formula & system & method & remark & wavefunction weight on layer 1 from the bottom at the conduction band edge E_c [%] & wavefunction weight on layer 2 from the bottom at the conduction band edge E_c [%] & wavefunction weight on layer 3 from the bottom at the conduction band edge E_c [%] & wavefunction weight on layer 4 from the bottom at the conduction band edge E_c [%] \\
\hline
4-layer stack of H-MoTe2 in AbA BcB CbC AcA stacking & sites labeled bottom to top, uppercase for anions and lowercase for cations & HSE06 on r²SCAN+rVV10 geometries & not checked against measurements & 16 & 34 & 34 & 16 \\